[PBE+D3(BJ)] Se [P3121], +2% uniaxial strain along [11-20], other dimensions held: average electron effective mass = 0.11 m0
[GFN1-xTB (tight binding)] orthorhombic GaB3N3P [Pmm2, orthorhombic]: average electron effective mass = 0.73 m0